* GaMnSc (space group Imma): r2SCAN (remark: With all its spins parallel, the crystal lies 35 meV per spin above this order in r2SCAN, which is far less than in the model. So its spins don't follow the model, and none of these values can be relied on) mean spins with what they induce (Mn) 3.14 μB